First-principles data

rev-vdW-DF2 run on reaction HCHO* → HCO* + H* on Ir(111) precovered with 1.9 hfac per nm², 1.61 nm² cell, hfac: hexafluoroacetylacetonate (remark: not checked against measurements) finished: reaction energy (each species adsorbed separately) = -0.55 eV